Calculations on In on As's site in CuAu-I ordered InGaAs2 (P-4m2) (an ordered alloy, in its lowest form at each charge) with HSE06 hybrid DFT (remark: the spin is unsure; not checked against measurements) yield a (+2/+1) charge transition level above the VBM at -1.5% hydrostatic volume change of 0.029 eV, a (+2/+1) charge transition level above the VBM at +1.5% hydrostatic volume change of 0.096 eV, a defect level E(+2/+1) − E_v, (001) biaxial strain of +2% of 0.176 eV and a (+2/+1) charge transition level above the VBM at +1% strain under uniaxial stress along [100] of the tetragonal cell, most favorable defect orientation of 0.066 eV.

Calculations on a Ca-on-Hf substitution (Ca(Hf)) in monoclinic hafnium dioxide (P21/c, No. 14) (charge -1, spin 1/2, about C1 symmetry, nucleus: Hf with 7 O at 2.04 to 2.20 Å, 2.09 Å from the atom with the most spin) with HSE06 hybrid DFT (remark: this charge is never the stable one; the isotropic part lacks core polarization) yield a hafnium-177 hyperfine interaction tensor eigenvalue closest to zero of -20.2 MHz, a hafnium-177 hyperfine interaction tensor eigenvalue with the middle absolute value of -21.4 MHz and a ¹⁷⁷Hf principal hyperfine coupling constant (largest in magnitude) of -23.2 MHz.

With HSE06 hybrid DFT, we obtain for O vacancy in amorphous In–Zn–O with a cation ratio In:Zn of 5:1 (mean for 4 oxygen sites, each surrounded by 4 In) (remark: a learned potential made the glass; not checked against measurements; the RPA puts such levels lower in energy; some of its traps are shallow in r2SCAN, and may ionise in a larger cell; leaves out sites that trap nothing; at some sites another trap is over 1 eV lower) an E_C − ε(+2/0) after any downhill hop in each charge state of -0.96 eV.

Calculations on the reaction of [Ba(H2O)9]²⁺ with H2PO4⁻ in water to give [Ba(H2PO4)(H2O)7]⁺ and 2 H2O (ligand, in any protonation state: phosphate) with ωB97M-V/SMD//B3LYP-D4 with 12 explicit outer waters (remark: this method missed its lab check; the method's mean absolute error on like measurements is 2.5 log units) yield a log stability constant (log₁₀ K) at 25 °C of -3.6 and a standard free energy of reaction (ΔG°_r, 25 °C) of 20.3 kJ mol⁻¹.

With r2SCAN+rVV10, we obtain for an intact Si-O bond near the interface of amorphous SiO2 on (-201) β-Ga2O3 (1.7 Å into the amorphous SiO2 from interface 1, total charge 0, reaction: Si-O + HF → Si-F + H-O) (remark: one path at one site in one model; the bonds that change differ from those named; an end point may not be fully relaxed; the reactants have a lower arrangement; not checked against measurements) a ΔE_IS vs. neutral site + HF(g) of -0.27 eV.

With DD-PBE0 on HSE06 geometries, we obtain for a Cl-on-O substitution next to a N-on-O substitution (Cl(O)–N(O)) in monoclinic gallia (charge +1, spin 1/2, on the O site with 3 Ga at a mean 1.91 Å and the O site with 3 Ga at a mean 1.87 Å, about C1 symmetry, nucleus: Ga with 1 N at 1.93 Å, 4 O at 1.93 to 2.12 Å and 1 Cl at 2.41 Å, 1.93 Å from the atom with the most spin) a ⁶⁹Ga quadrupolar coupling constant C_Q of -30.3 MHz and a ∫(ρ↑ − ρ↓) dV over the atom's Voronoi cell of -0.004 electrons.

With r2SCAN meta-GGA, we obtain for an O atom (bonded to 2 In and 1 Ga; to 2 In and 2 Ga without the defect; 3.82 Å from the defect) at an O vacancy (charge +2; the missing O was bonded to 1 In, 2 Ga and 1 Zn; nearest metals Ga at 2.1 Å, Ga at 2.3 Å, In at 2.7 Å, Ga at 3.0 Å and Zn at 3.0 Å) in amorphous multicomponent oxide with In, Ga and Zn cations in a mole ratio of 2:1:1 (remark: not checked against measurements; a learned potential made the glass; includes a lasting rearrangement of the glass; without the cell's charged background, about 0.2 eV higher per unit of positive charge; with the core hole its sign may differ) an initial-state chemical shift of the O 1s binding energy from its mean in the defect-free film of -0.07 eV and an initial-state O 1s core-level binding energy shift relative to the same atom in the defect-free structure of 0.03 eV.

Calculations on the reaction Si-N + HCl → Si-Cl + H-N of one molecule with one Si-N bond in vitreous Hf2Si2O5N2 (at one Si–N bond (1.7 Å) chosen for its low-lying transition state, where the attacked Si has 3 O and 1 N neighbors and the leaving N has 2 Si and 2 Hf, at 88°, 121° and 142° to the bond) with r2SCAN+rVV10 (remark: barely checked against measurements; a learned potential made the glass; probably about 0.2 eV too low, to judge by coupled cluster on molecules; the search is unsure in glasses with a metal; the highest of 2 saddles; the attacked bond doesn't fully break) yield a TS energy (relative to the isolated molecule and bare glass) of 0.76 eV.

With r2SCAN meta-GGA, we obtain for a S-on-As substitution next to a Sn-on-Ga substitution (S(As)–Sn(Ga)) in gallium(III) arsenide (GaAs) (charge state 0, C_3v symmetry) (remark: the structure may be metastable in r2SCAN) a S–Ga separation averaged over 3 neighbours of the defect's sulfur atom (64-site supercell, single-k-point sampling) of 2.363 Å and a total spin magnetic moment of 0 μB.

With r2SCAN meta-GGA, we obtain for an extra Bi atom in amorphous Ti38B25N37 (relaxed from the largest voids, mean over sites) (remark: not checked against measurements; a learned potential made the glass) an insertion energy relative to bulk Bi of 3.47 eV.

Calculations on the reaction N2H4(g) + CH3* → N2H3* + CH4(g) (exchange with a surface group; the molecule's H atom bonds to the surface group's C atom, and the rest of the molecule stays on the surface) at a surface Ga atom on otherwise hydrogen-covered GaN(0001) surface (H adatoms at 0.75 per surface atom, one of them on an adjacent Ga, 1.05 nm² cell) with r2SCAN+rVV10 (remark: not checked against measurements) yield an activation energy from the adsorbed state of 1.47 eV, an E_TS relative to separated reactants of -0.87 eV and a reverse barrier height with respect to the products in their adsorbed state of 1.05 eV.

With BEEF-vdW on rev-vdW-DF2 geometries, we obtain for an ordered monolayer of the alcohol C18H38O (R-OH → RO* + H*, R = octadecyl, H* on a surface anion) on adsorbate-free α-Al2O3(1-102) (remark: this kind of calculation missed its lab check) a grafting density that minimizes the energy per molecule (candidates 2.74 and 4.11) of 2.74 molecules/nm².

With PBE0-D3(BJ)//ωB97X-D3(BJ), we obtain for gaseous W(C2H4)(CO)5 (name: pentacarbonyl(ethylene)tungsten) (remark: not checked against measurements) an adiabatic electron affinity (AEA) with the anion as a loose complex of fragments of 0.87 eV and a negative-ion vertical detachment energy (ion made up of loosely held fragments) of 2.29 eV.

With ωB97M-V//r2SCAN+rVV10, we obtain for the reaction Si-H* + ZrCp(NMe2)3 → Si-Zr(C5H5)(NMe2)2* + HNMe2 (ligand exchange on a hydrogen-ended surface) on Si0.5Ge0.5(100)-(2×1), with one H on each dimer atom (1.22 nm² cell) (remark: not checked against measurements; one random arrangement of the alloy) an adsorption energy prior to reaction, negative for binding of -0.80 eV, an overall reaction energy, from separated reactants to separated products of -0.39 eV, a reaction energy ΔE, separated reactants → adsorbed products (before desorption) of -0.92 eV and an E_des (product) of 0.53 eV.

With transition-state theory on rev-vdW-DF2//r2SCAN+rVV10, we obtain for the reaction Ga-N-H* + AlMe3 → Ga-N-AlMe2* + CH4 (next cycle's ligand exchange; following N-H* + GaMe3 → N-GaMe2* + CH4 and then N-GaMe2* + NH3 → N-GaMe(NH2)* + CH4 and then N-GaMe(NH2)* + NH3 → N-Ga(NH2)2* + CH4; the grafted Ga is bonded to one N and one NH2 of the surface) on β-Si3N4(0001) surface with 6.0 NH2/nm² and 6.0 NH/nm² (1.50 nm² supercell) (remark: r2SCAN+rVV10 missed its lab check on barriers) a log10(r/s⁻¹) per free site from the gas at 1 Torr and 400 °C of 1.9, a log_10 k(100 °C) for barrier crossing by the adsorbed reactant (k in s⁻¹) of -4.3, a log_10 k(200 °C) for barrier crossing by the adsorbed reactant (k in s⁻¹) of -0.5, a log_10 k(300 °C) for barrier crossing by the adsorbed reactant (k in s⁻¹) of 2.0 and a log_10 k(400 °C) for barrier crossing by the adsorbed reactant (k in s⁻¹) of 3.8.

Calculations on the aqueous cleavage of the Al-O bond of Al(OH)2(H2O)-OSi(OH)3 (a cluster model of a silicate of Al) by water (helped by NH3) (3 further explicit waters, etchant at 1 mol/L, hydrolysis) with ωB97M-V/SMD//B3LYP-D4 (remark: this method missed its lab check; the change with temperature is unreliable; the metal has fewer neighbors than in many solids, so may react far more easily than its film; the metal may hold too few waters; ωB97M-V's barriers on metals are below measured ones; forms with a further bridge, which can be much lower, were left out) yield a Δ‡G at 80 °C (greatest increase from the reactants or any preceding local minimum) of 70.0 kJ mol⁻¹ and a log10 of the pseudo-first-order Eyring rate constant per bond in s⁻¹ at 80 °C and 1 mol/L etchant of 2.5.